{"compound": "amorphous InGaZnO4 of low density (4.75 g/cm³)", "system": "O atom (bonded to 1 In, 1 Ga and 1 Zn; 3.00 Å from the defect) at an O vacancy holding two H (charge +2; as one H on metal and a hydroxyl; the missing O was bonded to 1 In and 3 Zn; nearest metals Zn at 1.9 Å, In at 1.9 Å, Zn at 2.0 Å, Zn at 3.1 Å and Zn at 3.2 Å)", "method": "LAK on r2SCAN geometries", "remark": "such values missed their lab check; a learned potential made the glass", "C_Q (e²qQ/h) of ¹⁷O [MHz]": 4.12}
{"compound": "the gas-phase dissociative electron attachment e⁻ + InO → In⁻ + O", "method": "ωB97M-V//ωB97X-D3(BJ)", "remark": "not checked against measurements; an atom's spin-orbit lowering may be too small", "thermochemical reaction threshold ΔE(0 K) [eV]": 3.12}